DFT results

SevenNet-l3i5+D3(BJ) (machine-learned potential) gives Cs2Rb2AuI2Cl [P2/m] a bulk modulus B of 12 GPa.
DFT-HSE06 gives Sr4As2BrI [R-3m] a theoretical energy band gap of 2.2 eV.
DFT-PBEsol predicts that Lu2Si2O7 [Fd-3m] has an average electron effective mass of 1.13 m₀.
PET-OMAD-S (machine-learned potential) gives TiTaSi₂C₄ [P3m1, no. 156] (remark: without LO-TO splitting) a highest optical phonon frequency at Γ of 812 1/cm.
DFT-r2SCAN gives Na₂RbSbSeS₃ [Cm, no. 8] (cell parameters taken from CsNa₂SbSeS₃) an average nearest-neighbor distance ⟨dNN⟩ of 2.633 angstrom and a ⟨d⟩ from the Rb site to its 18 NNs of 4.040 angstrom.
DFT-PBEsol gives SnTi₂Sr₃O₉ [P3̄m1, no. 164] (uniaxial [112̄0] strain of -3.6%, laterally clamped) a frequency of the lowest Γ-point optical mode (negative values denote imaginary frequencies) of -71.60 1/cm, an average high-frequency dielectric constant of 5.285 and a mean long-wavelength refractive index of 2.299.
DFT-PBEsol gives chalcopyrite cadmium silicon phosphide a frequency of the lowest Γ-point optical mode (negative values denote imaginary frequencies) of 63.93 1/cm.
MACE-MPA-0 (machine-learned potential) predicts that AgIrLa₂ [P4/mmm, no. 123] has a ΔHf of -0.4 eV per atom.